DFT results

## PtHfS4 in P2/m
r2SCAN+rVV10 results
hole mass (harmonic mean over directions): 0.660 m_e

## CO2 in P42/mnm
TASK results
remark: doubtful
hole mass (harmonic mean over directions): 3.456 m_e

## SnLa2Br2 in P-3m1
r2SCAN+D3(BJ) results
hole mass (harmonic mean over directions): 0.700 m_e
shear modulus (Hill average): 12.71 GPa
Young's modulus (Hill average): 32.61 GPa
elastic constant C11: 62.65 GPa
elastic constant C12: 26.26 GPa

## PtFeHf2Sb2 in I-42d, -1.2% biaxial strain in the (001) plane
r2SCAN+rVV10 results
hole mass (harmonic mean over directions): 1.213 m_e
energy relative to the unstrained cell: 5.318 meV/atom
mean in-plane stress, positive in tension: -3.667 GPa

## C7H9NO2Se in P1
HSE06+D3(BJ) results
remark: doubtful
hole mass (harmonic mean over directions): 3.140 m_e

## Ag2PbGeO4 in I222
vdW-DF-cx results
hole mass (harmonic mean over directions): 0.874 m_e

## H2CdF4 in C2/m
TASK results
hole mass (harmonic mean over directions): 2.558 m_e

## ordered Zn0.5Cd0.5Te in P-4m2
r2SCAN-L results
hole mass (harmonic mean over directions): 0.230 m_e

## CN in Pnnm, at 16 GPa
rSCAN results
hole mass (harmonic mean over directions): 0.646 m_e

## AlAgSiTe4 in I-4, +1.6% uniaxial strain along [001]
SCAN+rVV10 results
hole mass (harmonic mean over directions): 0.290 m_e
energy relative to the unstrained cell: 0.759 meV/atom
uniaxial stress, positive in tension: 0.537 GPa

## Ga2ZnGeO6 in R3
WC results
hole mass (harmonic mean over directions): 1.969 m_e

## SnAsSe in Pnna
rev-vdW-DF2 results
hole mass (harmonic mean over directions): 0.516 m_e

## ZnCdMg4S6 in P2/m
BLYP results
hole mass (harmonic mean over directions): 0.846 m_e

## Bi2MgO4 in C2/m, at 1.5 GPa
HSE06 results
remark: doubtful
hole mass (harmonic mean over directions): 0.901 m_e

## MgSnPSb in I212121
LDA results
hole mass (harmonic mean over directions): 0.130 m_e

## Cd3PbSe2S2 in P1, P1 order with 68% unlike pairs
PBEsol results
hole mass (harmonic mean over directions): 0.784 m_e
energy relative to the Cm order with 64% unlike pairs: 6.646 meV/atom